r²SCAN+rVV10 predicts that HfCl4 adsorbed on NH-functionalized TiN(111) with all sites of the next N plane taken by NH (0.93 nm² cell) has a μ<sub>cell</sub>(after adsorption) − μ<sub>cell</sub>(before adsorption), positive for the positive end outward of -1.70 e Å, an adsorbate-induced work function shift of 3.30 eV, a shift in the adsorption energy due to zero-point vibrations of 0.03 eV and a harmonic adsorption entropy at 250 °C and 1 bar of -189 J/(mol K).
HSE06 on r²SCAN geometries gives a Ga atom (neighbours O at 1.83, 1.84 and 1.88 Å; nearest metal Zn at 2.92 Å; 1.84 Å from the defect) with the most spin in its sphere at an O vacancy (charge +1; the missing O was bonded to 1 In, 1 Ga and 2 Zn; nearest metals Ga at 1.8 Å, In at 2.0 Å, Zn at 2.1 Å, Zn at 2.1 Å and Zn at 3.5 Å) in amorphous 1:3:6 indium-gallium-zinc oxide (remark: a learned potential made the glass; this form is never the stable one in HSE06) a s-channel spin population in the atom's projector augmented-wave sphere of 0.097 electrons, a p component of the local spin magnetization in the PAW sphere of 0.098 electrons and a spin-up minus spin-down d occupation in the atom's PAW sphere of 0.011 electrons.
r²SCAN ΔSCF on r²SCAN+rVV10 geometries gives a surface O atom (bonded to 2 Hf, and to Si of the adsorbate; level with the adsorbate-free surface's top heavy atom) beside the adsorbed product of the step SiMe3Cl → SiMe3* + Cl* on clean m-HfO<sub>2</sub>(-111) (coverage 0.76 per nm²) (remark: its lab check passed, but had no case like this; the product may have lower forms) an O 1s core-level binding energy (CLBE, from the surface's pre-adsorption vacuum level, aligned to one measured peak) of 536.06 eV, an oxygen 1s core-electron binding energy shift (ΔCEBE) from the same level in the substrate of 0.58 eV, an initial-state contribution to the O 1s core-level shift relative to the substrate peak of -0.03 eV and a relaxation contribution to the O 1s chemical shift with respect to the substrate peak of 0.61 eV.
r²SCAN+rVV10 gives RuCp2 adsorbed on bare α-MoO3(010) (coverage 0.77 per nm², intact) (remark: the gap nearly closes, so it's sensitive to the cell and method) a shortest non-bonded adsorbate Ru to surface O distance of 3.60 angstrom and a largest change in Ru-C bond length on adsorption of 0.012 angstrom.
ωB97M-V/C-PCM//B3LYP-D4 gives the aqueous cleavage of the Si-N bond of SiCl(OH)2-NHSiH3 (a cluster model of nitride with leftover Cl) by HF (3 further explicit waters, etchant at 1 mol/L, associative path) (remark: this method missed its lab check) a Gibbs free energy of the reactant complex relative to the separated reactants at 25 °C of 20.6 kJ mol⁻¹, a G(TS1) − ΣG(isolated reactants) at 25 °C (Si–F bond formation and 2 H transfers) of 50.8 kJ mol⁻¹, a relative free energy ΔG of the adduct IM1 at 25 °C (separated reactants taken as zero) of 19.5 kJ mol⁻¹, a second-intermediate free energy referenced to the free reactants (adduct, 25 °C) of -19.5 kJ mol⁻¹, a TS3 free energy vs. free reactants (Si-N bond rupture, 25 °C) of 0.1 kJ mol⁻¹ and a free energy of the product complex with respect to the isolated reactants at 25 °C of -54.4 kJ mol⁻¹.
r²SCAN gives a-InGaZnO<sub>4</sub> with interstitial H (charge -1, as a hydroxyl whose O is bonded to Zn at 1.96 Å, Zn at 2.10 Å, In at 2.25 Å, with the next O 1.97 Å from H) (remark: a learned potential made the glass; this method's wavenumbers just missed their lab check) a harmonic ν(O-H) of 3482 cm^-1, an O-H bond length of 0.978 angstrom and a Bader charge on H of 0.59 e.
HSE06 predicts that Cu on Ti's site in tetragonal SrTiO3 [I4/mcm] (charge -1, spin 1, about C1 symmetry, nucleus: Ti with 6 O at 1.87 to 2.04 Å, 3.85 Å from the atom with the most spin, mean of 3 alike) (remark: hardly checked against measurements for such a metal; some of the distortion may be the host's own) has a smallest-magnitude principal value of the ⁴⁷Ti hyperfine tensor of -4.18 MHz, a ⁴⁷Ti principal hyperfine coupling constant (intermediate in magnitude) of -4.23 MHz, a largest-magnitude principal value of the ⁴⁷Ti hyperfine tensor of -6.41 MHz and a core-polarization contribution to the ⁴⁷Ti isotropic hyperfine coupling of 0.31 MHz.
r²SCAN predicts that (La, Y)-codoped ZrO<sub>2</sub> in the antipolar Pbca structure (3.12% and 3.12% cation substitution, respectively, with compensating vacancies at 1.56% of O sites) (stress-free, one quasi-random Zr30LaYO63 cell) (remark: not checked against measurements) has a shortest edge length of the pseudo-cubic unit cell of 5.063 angstrom, an intermediate edge length of the pseudocubic cell of 5.132 angstrom and a pseudocubic long-axis length of 5.289 angstrom.